tetragonal Pt8Ni2ZnHg (I4/mmm, No. 139) by r2SCAN -> N(E) within ~0.4 eV of EF 0.672 states/eV per atom, spin polarization near the Fermi level -23.89 %, maximum zone-centre vibrational frequency of the computational cell 242.4 cm-1, maximum site-projected spin moment 1.077 μB, ΔH_mix relative to Pt4NiZn (P4/mmm) and Pt4NiHg (P4/mmm) 14.28 meV atom⁻¹
tetragonal Au2InSn2Sb (P-4m2, No. 115) by PBEsol -> N(E) within ~0.4 eV of EF 0.424 states/eV per atom
tetragonal HfNb3Ru2 (P4/mmm, No. 123) by HISS -> N(E) within ~0.4 eV of EF 0.407 states/eV per atom, ΔH_mix relative to Hf2Ru (P4/mmm) and Nb2Ru (P4/mmm) 121.1 meV atom⁻¹
monoclinic Y3Hf2ZrP6 (C2/m, No. 12) by r²SCAN+SOC -> N(E) within ~0.4 eV of EF 0.343 states/eV per atom, ΔH_mix relative to YHfP2 (R-3m) and YZrP2 (R-3m) -0.369 meV atom⁻¹
tetragonal Pt2ZnAl (P4/mmm, No. 123) by mBEEF -> N(E) within ~0.4 eV of EF 0.208 states/eV per atom
cubic MgInGa4S8 (F-43m, No. 216), under uniaxial strain of -2% in the [111] direction by PBEsol -> N(E) within ~0.4 eV of EF 0.179 states/eV per atom, strain energy per atom 2.150 meV atom⁻¹, uniaxial tensile stress (negative in compression) -1.733 GPa
L12 TiNi3 (Pm-3m) by r2SCAN -> N(E) within ~0.4 eV of EF 0.686 states/eV per atom
Au3SnSb2 (Fmmm) by r²SCAN+SOC -> N(E) within ~0.4 eV of EF 0.446 states/eV per atom
orthorhombic TaVIr2O8 (Immm, No. 71), +1% equibiaxial strain in (001) by PBEsol -> N(E) within ~0.4 eV of EF 0.404 states/eV per atom, spin polarization near the Fermi level 30.52 %, maximum site-projected spin moment 0.903 μB, strain energy per atom 4.463 meV atom⁻¹, average in-plane stress (tensile positive) 6.475 GPa
trigonal GeSn2 (P3m1, No. 156), under uniaxial strain of +1.5% in the [0001] direction by LDA -> N(E) within ~0.4 eV of EF 0.142 states/eV per atom
orthorhombic Y2Fe4Si3Ge (Amm2, No. 38) by PBEsol -> N(E) within ~0.4 eV of EF 0.949 states/eV per atom, Voigt–Reuss–Hill shear modulus 83.42 GPa, polycrystalline Young's modulus (Hill) 211.4 GPa, maximum zone-centre vibrational frequency of the computational cell 432.3 cm-1, ΔH_mix relative to YFe2Ge2 (I4/mmm) and YFe2Si2 (I4/mmm) -1.082 meV atom⁻¹, isotropic Poisson ratio (VRH) 0.267
NbNi2Al3 (P4/mmm) by HSE06 -> N(E) within ~0.4 eV of EF 0.296 states/eV per atom
monoclinic MgAgSe2O6 (C2/m, No. 12) by LDA -> N(E) within ~0.4 eV of EF 0.213 states/eV per atom
SrCaPtAg (C2) by LDA -> N(E) within ~0.4 eV of EF 0.428 states/eV per atom
AlBiO2 (C2/m) by r2SCAN -> N(E) within ~0.4 eV of EF 0.128 states/eV per atom
tetragonal HfGaSb (P4/nmm, No. 129) by r²SCAN+SOC -> N(E) within ~0.4 eV of EF 0.642 states/eV per atom
tetragonal La3YSc4Sb4 (I4mm, No. 107) by MVS -> N(E) within ~0.4 eV of EF 0.878 states/eV per atom
Cu3Au-type HfIr3 by HSE06 -> N(E) within ~0.4 eV of EF 0.509 states/eV per atom
SrCaN2H (P-1) by rVV10 -> N(E) within ~0.4 eV of EF 0.388 states/eV per atom
monoclinic Hf3NbAl2 (C2/m, No. 12) by rev-vdW-DF2 -> N(E) within ~0.4 eV of EF 0.806 states/eV per atom
orthorhombic Mg4Sc4CoNi (Cmmm, No. 65) by PBEsol -> N(E) within ~0.4 eV of EF 0.680 states/eV per atom, spin polarization near the Fermi level -1.70 %, Voigt–Reuss–Hill shear modulus 31.28 GPa, polycrystalline Young's modulus (Hill) 79.80 GPa, maximum zone-centre vibrational frequency of the computational cell 269.3 cm-1, maximum site-projected spin moment 0.272 μB
orthorhombic La4Pt2SiGe5 (Fmm2, No. 42) by HSE06 -> N(E) within ~0.4 eV of EF 0.354 states/eV per atom, ΔH_mix relative to La2PtGe3 (Pmm2) and La2PtSi3 (Pmm2) 0.790 meV atom⁻¹
Y2Ag3 (I4/mmm) by r2SCAN -> N(E) within ~0.4 eV of EF 0.591 states/eV per atom, maximum zone-centre vibrational frequency of the computational cell 162.4 cm-1
cubic AlTe (Fm-3m, No. 225) by PBEsol -> N(E) within ~0.4 eV of EF 0.381 states/eV per atom
tetragonal Ba5CaGa2O2 (I4/mmm, No. 139) by r2SCAN -> N(E) within ~0.4 eV of EF 0.651 states/eV per atom, maximum zone-centre vibrational frequency of the computational cell 351.4 cm-1
hexagonal Nb4Au3 (P6/mmm, No. 191) by HISS -> N(E) within ~0.4 eV of EF 0.716 states/eV per atom
orthorhombic ScCoIr2B2 (Cccm, No. 66), -1% equibiaxial strain in (010) by PBEsol -> N(E) within ~0.4 eV of EF 0.454 states/eV per atom, strain energy per atom 3.669 meV atom⁻¹, average in-plane stress (tensile positive) -4.960 GPa
monoclinic CoInO4 (P21/c, No. 14) by PBEsol+SOC -> N(E) within ~0.4 eV of EF 0.520 states/eV per atom, maximum site-projected spin moment 0.978 μB, largest single-atom μ_orb (magnitude) 0.024 μB
TaNb5V4 (Amm2) by r2SCAN -> N(E) within ~0.4 eV of EF 1.440 states/eV per atom, maximum zone-centre vibrational frequency of the computational cell 239.5 cm-1, ΔH_mix relative to Ta3V2 (I4/mmm) and Nb3V2 (I4/mmm) 4.502 meV atom⁻¹
cubic PdInSn (F-43m, No. 216) by PBEsol -> N(E) within ~0.4 eV of EF 0.362 states/eV per atom
orthorhombic LaNiB2 (Amm2, No. 38) by PBEsol+SOC -> N(E) within ~0.4 eV of EF 0.586 states/eV per atom
trigonal WMoPtAl9 (P312, No. 149) by MS0 -> N(E) within ~0.4 eV of EF 0.351 states/eV per atom